{"formula": "shorted Hf₀.₅Zr₀.₅O₂ FeCAP (Pca21 phase, (001) orientation) with RuAl(110) on both sides", "case": "8 cation planes thick, ordered alloy, CsCl-type RuAl strained to fit the film, abrupt single-domain model, polarization counted from cubic fluorite, with 1 O removed for each outermost cation at its top interface, polarized away from the top interface, at the interface that the polarization points away from", "xc": "r²SCAN+rVV10", "remark": "not checked against measurements", "number of contacts from film Hf to electrode Ru, normalized by interface area [per nm²]": 7.6, "minimum d(Hf–Ru) across the interface (film Hf, electrode Ru) [Å]": 2.64, "average length of interfacial contacts between Hf atoms of the film and Ru atoms of the electrode [Å]": 3.01, "number of contacts from film Zr to electrode Ru, normalized by interface area [per nm²]": 7.6, "minimum d(Zr–Ru) across the interface (film Zr, electrode Ru) [Å]": 2.69, "average length of interfacial contacts between Zr atoms of the film and Ru atoms of the electrode [Å]": 3.05}
{"formula": "polar Pca2_1 HfO₂(111) slab between the (0001) faces of two ruthenium electrodes shorted together", "case": "6 cation planes thick, hcp Ru strained to fit the film, abrupt single-domain model, polarization counted from cubic fluorite, with 1 O removed for each outermost cation at its top interface, polarized toward the top interface, at the interface that the polarization points toward", "xc": "r²SCAN+rVV10", "remark": "not checked against measurements", "number of contacts from film Hf to electrode Ru, normalized by interface area [per nm²]": 44.6, "minimum d(Hf–Ru) across the interface (film Hf, electrode Ru) [Å]": 2.55, "average length of interfacial contacts between Hf atoms of the film and Ru atoms of the electrode [Å]": 3.16}
{"formula": "ferroelectric o-phase (Pca21) Hf₀.₅Zr₀.₅O₂ (001) layer between two grounded O-terminated RuO₂ (100) contacts", "case": "8 cation planes thick, ordered alloy, rutile RuO2 strained to fit the film, abrupt single-domain model, polarization counted from cubic fluorite, with 1/2 O added for each outermost cation at its top interface, polarized toward the top interface, at the interface that the polarization points away from", "xc": "r²SCAN+rVV10", "remark": "not checked against measurements", "number of contacts from film Hf to electrode Ru, normalized by interface area [per nm²]": 6.3, "minimum d(Hf–Ru) across the interface (film Hf, electrode Ru) [Å]": 3.09, "average length of interfacial contacts between Hf atoms of the film and Ru atoms of the electrode [Å]": 3.25}
{"formula": "shorted capacitor of monoclinic (P21/c) HfO2 (001) between RuAl(110) electrodes", "case": "8 cation planes thick, clamped to the polar phase's lattice, twofold axis a along the polar phase's long axis, CsCl-type RuAl strained to fit the film, abrupt single-domain model, at the narrower of its two interfaces", "xc": "r²SCAN+rVV10", "remark": "not checked against measurements", "number of contacts from film Hf to electrode Ru, normalized by interface area [per nm²]": 14.0, "minimum d(Hf–Ru) across the interface (film Hf, electrode Ru) [Å]": 2.65, "average length of interfacial contacts between Hf atoms of the film and Ru atoms of the electrode [Å]": 3.15, "number of contacts from film Hf to electrode Al, normalized by interface area [per nm²]": 10.2, "minimum d(Hf–Al) across the interface (film Hf, electrode Al) [Å]": 2.87, "average length of interfacial contacts between Hf atoms of the film and Al atoms of the electrode [Å]": 3.17}